Simulation summary

Compound  System  Method  Ionization potential [eV]
HfSSe  two-dimensional crystal, -0.5% biaxial strain in its plane  r²SCAN  6.1